Na4Zn3S5 (sodium zinc sulfide) in Pnma, #62 by Boltzmann equation in r²SCAN → mean relative spectral width of the phonon modes at room temperature from Boltzmann transport theory at the r²SCAN level 3.37 %
LaAg3S3 (lanthanum silver sulfide) in R-3, #148 by Boltzmann equation in r²SCAN → mean relative spectral width of the phonon modes at room temperature from Boltzmann transport theory at the r²SCAN level 12.46 %
SbSe2 in Cmc21, #36 by Boltzmann equation in r²SCAN+rVV10 → mean relative spectral width of the phonon modes at room temperature from Boltzmann transport theory at the r²SCAN level 8.23 %
Bi2GeTe4 in R-3m, #166 by Boltzmann equation in r²SCAN+rVV10 → mean relative spectral width of the phonon modes at room temperature from Boltzmann transport theory at the r²SCAN level 8.61 %
AgBaFTe in P4/nmm, #129 by Boltzmann equation in r²SCAN+rVV10 → mean relative spectral width of the phonon modes at room temperature from Boltzmann transport theory at the r²SCAN level 14.92 %
Al2GeH2O6 in C2/c, #15 by Boltzmann equation in r²SCAN → mean relative spectral width of the phonon modes at room temperature from Boltzmann transport theory at the r²SCAN level 38.34 %
TlICl4 in Fddd by Boltzmann equation in r²SCAN → mean relative spectral width of the phonon modes at room temperature from Boltzmann transport theory at the r²SCAN level 22.47 %
Li8As2Te in R-3m, temperature: 300 by Boltzmann equation in r²SCAN → mean relative spectral width of the phonon modes at room temperature from Boltzmann transport theory at the r²SCAN level 8.05 %
O3Rb2Te in P-3, #147 by Boltzmann equation in r²SCAN → mean relative spectral width of the phonon modes at room temperature from Boltzmann transport theory at the r²SCAN level 18.58 %
NaAlSe2 (sodium aluminum selenide) in I4/mcm, #140 by Boltzmann equation in r²SCAN → mean relative spectral width of the phonon modes at room temperature from Boltzmann transport theory at the r²SCAN level 9.70 %
Hf4PdC3 (hafnium palladium carbide) in P63/mmc, #194, temperature: 300, grain: 20 by Boltzmann equation in r²SCAN+rVV10 → mean relative spectral width of the phonon modes at room temperature from Boltzmann transport theory at the r²SCAN level 1.25 %, ratio of coherence conductivity κ_c to total lattice thermal conductivity κ_L at room temperature (BTE with the r2SCAN functional) 1.86 %
Li3ScBr6 in C2 by Boltzmann equation in r²SCAN → mean relative spectral width of the phonon modes at room temperature from Boltzmann transport theory at the r²SCAN level 23.00 %